Computed values

[DFT (PBEsol)] Al3Sc (space group #221), Re_Sc center (remark: not checked against measurements): formation energy relative to that of Re's most stable site (extreme Al-rich limit, where a native defect costs no energy) = 0.00 eV, formation energy relative to that of Re's most stable site (extreme Sc-rich limit, where a native defect costs no energy) = 2.75 eV, formation energy relative to that of Re's most stable site (chemical potentials midway between their two extremes) = 1.06 eV